DFT results

B3LYP-D4/C-PCM with no outer waters gives [Hg(C3H3O4)(H2O)4]⁺ in aqueous solution (distorted trigonal bipyramidal, singlet, ligand bound by 1 carboxyl O, protonated at carboxyl O; ligand, in any protonation state: malonate) a bond length from Hg to the ligand's carboxyl O of 2.189 Å, a shortest bond length from Hg to water of 2.356 Å and a longest bond length from Hg to water of 2.550 Å.